First-principles data

Task: estimate the r²SCAN result for the La₃YAl₈(101̄1) surface (P3m1, No. 156) (outermost layer La, subsurface LaAl and, on the other side, outermost layer 2 Al, subsurface Al, 2 Al, La and YAl).
Answer: averaged surface energy E_surf 1.21 J/m2 and mean tensile surface stress averaged over in-plane directions 1.3 N/m

Task: estimate the r²SCAN result for the Zr₂NiPdCu₂In₂(101) surface (P4̄m2, No. 115) (outermost layer a half layer of In, subsurface NiPd and, on the other side, outermost layer a half layer of In, subsurface 2 Cu).
Answer: averaged surface energy E_surf 1.73 J/m2 and mean tensile surface stress averaged over in-plane directions 1.9 N/m

Q: What does r²SCAN give for the rhombohedral zinc germanate(101̄1) surface (outermost layer O (out of ZnO), subsurface Zn, Zn, O, Ge, 2 O and O and, on the other side, outermost layer O, subsurface Zn, Ge, O, Zn (out of ZnO) and 2 O)?
A: The averaged surface energy E_surf is 1.22 J/m2, the filled surface-state position with respect to the VB maximum is 0.77 eV and the mean tensile surface stress averaged over in-plane directions is 0.2 N/m.

Task: estimate the r2SCAN+rVV10 result for the Mg₂Cd₂TeSe₃(001) surface (C2, No. 5) (outermost layer a half layer of Cd, subsurface Te and, on the other side, outermost layer a half layer of Cd, subsurface Se).
Answer: averaged surface energy E_surf 0.67 J/m2, filled surface-state position with respect to the VB maximum 0.85 eV and mean tensile surface stress averaged over in-plane directions 0.4 N/m

Task: estimate the r²SCAN result for the NiCo₅S₈(111) surface (F4̄3m, No. 216) (outermost layer a half layer of Co, subsurface Ni and, on the other side, outermost layer a half layer of Co, subsurface Co and 3 S).
Answer: averaged surface energy E_surf 1.13 J/m2 and mean tensile surface stress averaged over in-plane directions -0.5 N/m

Q: What does r²SCAN give for the (110) surface of Ti3AuH3 (Pm-3n) (ending in Au over TiH and, on the other side, ending in TiH over TiH and TiH)?
A: The averaged surface energy E_surf is 2.09 J/m2 and the mean tensile surface stress averaged over in-plane directions is 1.3 N/m.

Q: What does r²SCAN give for the Ti₂NbSi₆(010) surface (C222, No. 21) (outermost layer Nb, subsurface 2 Si and, on the other side, outermost layer 2 Si, subsurface Si)?
A: The averaged surface energy E_surf is 2.16 J/m2 and the mean tensile surface stress averaged over in-plane directions is 0.7 N/m.

Task: estimate the r2SCAN+rVV10 result for the (001) surface of Cu2HgSnTe3S (Cm) (ending in half a plane of Cu over 2 Te and, on the other side, ending in half a plane of Cu over Te).
Answer: averaged surface energy E_surf 0.43 J/m2 and mean tensile surface stress averaged over in-plane directions 0.0 N/m

Q: What does r²SCAN give for the (112) surface of Sr5Sn3 (I4/mcm) (ending in 2 Sr over Sr and, on the other side, ending in Sr over 2 Sr)?
A: The averaged surface energy E_surf is 0.60 J/m2 and the mean tensile surface stress averaged over in-plane directions is 0.6 N/m.

Q: What does r²SCAN give for the PrAu₂In(100) surface (Fm3̄m, No. 225) (outermost layer 2 Au, subsurface PrIn and, on the other side, outermost layer PrIn, subsurface 2 Au)?
A: The averaged surface energy E_surf is 1.08 J/m2 and the mean tensile surface stress averaged over in-plane directions is 1.1 N/m.

Q: What does r²SCAN give for the La₅Si₄(001) surface (P4₁2₁2, No. 92) (outermost layer a half layer of La, subsurface Si)?
A: The averaged surface energy E_surf is 0.92 J/m2 and the mean tensile surface stress averaged over in-plane directions is -0.4 N/m.

Q: What does r²SCAN give for the Ti₅TaC₄(201̄) surface (C2/m, No. 12) (outermost layer Ti, subsurface Ti and 2 C and, on the other side, outermost layer Ti, subsurface 2 C)?
A: The averaged surface energy E_surf is 2.99 J/m2 and the mean tensile surface stress averaged over in-plane directions is 0.5 N/m.

Q: What does r²SCAN give for the La₂Ni₅C₃(110) surface (P4/mbm, No. 127) (outermost layer C, subsurface La₂C₂ and, on the other side, outermost layer 2 Ni, subsurface La)?
A: The averaged surface energy E_surf is 1.95 J/m2 and the mean tensile surface stress averaged over in-plane directions is 1.9 N/m.

Task: estimate the r2SCAN+rVV10 result for the (101) surface of Ga2GeTe (I-42d) (ending in half a plane of Te over Ga).
Answer: averaged surface energy E_surf 0.87 J/m2 and mean tensile surface stress averaged over in-plane directions 0.9 N/m

Q: What does r²SCAN give for the ScHfCoIr(111) surface (F4̄3m, No. 216) (outermost layer a half layer of Co, subsurface Sc and, on the other side, outermost layer a half layer of Co, subsurface Hf)?
A: The averaged surface energy E_surf is 2.12 J/m2 and the mean tensile surface stress averaged over in-plane directions is 2.5 N/m.

Q: What does r²SCAN give for the Tb₄PtGa₁₂(100) surface (Im3̄m, No. 229) (outermost layer a half layer of Ga, subsurface Tb₄Ga₂ and, on the other side, outermost layer a half layer of Ga, subsurface PtGa₈)?
A: The averaged surface energy E_surf is 1.26 J/m2 and the mean tensile surface stress averaged over in-plane directions is 1.1 N/m.

Q: What does r²SCAN give for the Sr₃Ca₃Au₄(010) surface (Amm2, No. 38) (outermost layer Sr, subsurface SrCaAu₂ and, on the other side, outermost layer Au, subsurface 2 Ca)?
A: The averaged surface energy E_surf is 0.67 J/m2 and the mean tensile surface stress averaged over in-plane directions is 0.8 N/m.

Q: What does r²SCAN give for the A15 Nb₃Bi(110) surface (outermost layer Bi, subsurface Nb and, on the other side, outermost layer Nb, subsurface Nb and Nb)?
A: The averaged surface energy E_surf is 1.85 J/m2 and the mean tensile surface stress averaged over in-plane directions is 3.4 N/m.

Task: estimate the r²SCAN result for the ScRh₃Si₇(112̄3) surface (R3̄c, No. 167) (outermost layer Si, subsurface Sc and, on the other side, outermost layer Si, subsurface 2 Si).
Answer: averaged surface energy E_surf 1.49 J/m2 and mean tensile surface stress averaged over in-plane directions 1.9 N/m

Task: estimate the r²SCAN result for the (0001) surface of Sc2Co3Ir (R-3m) (ending in 3 Co over Sc and, on the other side, ending in Sc over Ir).
Answer: averaged surface energy E_surf 2.35 J/m2 and mean tensile surface stress averaged over in-plane directions 2.2 N/m

Task: estimate the r²SCAN result for the SrPd₃O₄(111) surface (Pm3̄n, No. 223) (outermost layer Sr, subsurface Pd₃O₄ and, on the other side, outermost layer Pd₃O₄, subsurface Sr).
Answer: averaged surface energy E_surf 1.49 J/m2 and mean tensile surface stress averaged over in-plane directions 0.9 N/m

Task: estimate the r²SCAN result for the YNiAl₄(010) surface (Cmcm, No. 63) (outermost layer 2 Al, subsurface Al and, on the other side, outermost layer Al, subsurface Y).
Answer: averaged surface energy E_surf 1.54 J/m2 and mean tensile surface stress averaged over in-plane directions 0.7 N/m

Q: What does r2SCAN+rVV10 give for the (100) surface of Ag2Te3S (Cc) (ending in Ag over AgTe and, on the other side, ending in Te2S over AgTe)?
A: The averaged surface energy E_surf is 0.40 J/m2 and the mean tensile surface stress averaged over in-plane directions is 0.1 N/m.

Task: estimate the r2SCAN+rVV10 result for the (311) surface of Pb7SnTe8 (Fm-3m) (ending in half a plane of Pb over half a plane of Te, PbSn (out of Pb3Sn) and 4 Te and, on the other side, ending in 2 Pb (out of Pb3Sn) over half a plane of Te, half a plane of Pb and 4 Te).
Answer: averaged surface energy E_surf 0.43 J/m2 and mean tensile surface stress averaged over in-plane directions 0.2 N/m

Task: estimate the r²SCAN result for the NaV₃(PO₄)₃(101) surface (Ima2, No. 46) (outermost layer V, subsurface O and, on the other side, outermost layer O, subsurface V and 2 O).
Answer: averaged surface energy E_surf 0.91 J/m2 and mean tensile surface stress averaged over in-plane directions -0.1 N/m

Q: What does r²SCAN give for the Sr₂CuAgAs₂(101̄2) surface (P6̄m2, No. 187) (outermost layer CuAs, subsurface 2 Sr and, on the other side, outermost layer AgAs, subsurface 2 Sr)?
A: The averaged surface energy E_surf is 0.74 J/m2, the onset of empty surface states below the bulk CB edge is 0.20 eV and the mean tensile surface stress averaged over in-plane directions is 0.3 N/m.

Q: What does r²SCAN give for the GaSi₂₃(100) surface (Pm3̄n, No. 223) (outermost layer 2 Si, subsurface 4 Si and, on the other side, outermost layer GaSi₆, subsurface 2 Si)?
A: The averaged surface energy E_surf is 1.19 J/m2 and the mean tensile surface stress averaged over in-plane directions is -1.1 N/m.

Task: estimate the r2SCAN+rVV10 result for the W₂Se₃S(0001) surface (P6̄m2, No. 187) (outermost layer S, subsurface W and, on the other side, outermost layer Se, subsurface W, Se, Se, W, Se and Se).
Answer: averaged surface energy E_surf 0.20 J/m2, cleavage energy 24.5 meV Å⁻² and mean tensile surface stress averaged over in-plane directions 0.0 N/m

Task: estimate the r²SCAN result for the (101̄1) face of yuanjiangite (AuSn) (outermost layer Au, subsurface Sn and, on the other side, outermost layer Sn, subsurface Au).
Answer: averaged surface energy E_surf 0.67 J/m2 and mean tensile surface stress averaged over in-plane directions 0.5 N/m

Q: What does r²SCAN give for the (0001) surface of HfNiAl (P-62m) (ending in Ni2Al3 over Hf3Ni and, on the other side, ending in Hf3Ni over Ni2Al3)?
A: The averaged surface energy E_surf is 2.29 J/m2 and the mean tensile surface stress averaged over in-plane directions is 2.9 N/m.

Q: What does r2SCAN+rVV10 give for the (110) surface of Pa3Sb4 (I-43d) (ending in half a plane of Pa over Sb)?
A: The averaged surface energy E_surf is 1.27 J/m2 and the mean tensile surface stress averaged over in-plane directions is 0.5 N/m.

Task: estimate the r2SCAN+rVV10 result for the PtRhTe₄(101̄) surface (P2/m, No. 10) (outermost layer Te, subsurface Pt and, on the other side, outermost layer Te, subsurface Rh).
Answer: averaged surface energy E_surf 0.69 J/m2 and mean tensile surface stress averaged over in-plane directions 0.7 N/m